low-density amorphous InGaZnO₄ (5.53 g/cm³), Ga atom (bonded to 4 O; 3.90 Å from the defect) at an O vacancy holding one H (charge +1; as H on metal; the missing O was bonded to 1 In and 2 Ga; nearest metals Ga at 1.8 Å, Ga at 1.8 Å, In at 2.2 Å, Zn at 3.4 Å and In at 3.4 Å) | LAK on r2SCAN geometries (remark: such values missed their lab check; a learned potential made the glass) | NQCC C_Q for Ga-71: 16.2 MHz
Si(111) with one Cl on each top Si atom, etch step (*Si)3SiCl + Cl2(g) → (*Si)2SiCl2 + *SiCl (Cl2 breaking the Si-Si back bond), 1.15 nm^2 surface supercell | HSE06-D3(BJ)//r2SCAN+rVV10 (remark: not checked against measurements; a ligand bridges two atoms, which the equation doesn't show) | energy of reaction, separated reactants to product: 1.02 eV
amorphous SiO₂ surface at a coverage of 4.1 OH per nm², N atom (in C2H6NSi; bonded to 2 C and Si; accepting an H bond from O) of the adsorbed product of the step O-SiH(NMe2)2* → O-SiH(NMeCH2)* + HNMe2 (earlier: SiH(NMe2)3 binds at O-H and loses NMe2 as HNMe2), θ = 0.69 nm⁻² | PBEsol ΔSCF on r2SCAN+rVV10 geometries (remark: not checked against measurements; one small patch, and a learned potential made the glass; the surface is metastable, as it has a lower form; the product may have lower forms) | N 1s XPS chemical shift vs. gas-phase SiH[N(CH3)2]3 (N bonded to 2 C and Si): 0.84 eV
monoclinic hafnia in P2₁/c, monoclinic, pair made of Si incorporated on the Hf sublattice and interstitial O (Si_Hf–Oᵢ), lowest-energy structure taken separately for each charge | r²SCAN (remark: not checked against measurements) | lowest eigenvalue of the elastic dipole tensor in charge state 0 (positive for lattice expansion): -0.5 eV | middle principal value of the elastic dipole tensor Pij at q = 0 (positive = expands the crystal): 10.3 eV | largest principal value of the elastic dipole tensor in charge state 0 (positive for lattice expansion): 13.0 eV
reaction Ru(acac)2(CO)2* → Ru(acac)2(CO)* + CO* on Ru(0001) precovered with 7.5 H per nm², 1.59 nm² cell, acac: acetylacetonate | optB88-vdW//rev-vdW-DF2 (remark: the same calculation in rev-vdW-DF2 missed its lab check on clean surfaces' barriers) | energy barrier for the surface reaction from the adsorbed initial state: 0.18 eV | transition-state destabilisation relative to the clean surface, both energies referenced to the gas (positive = less stable): 0.36 eV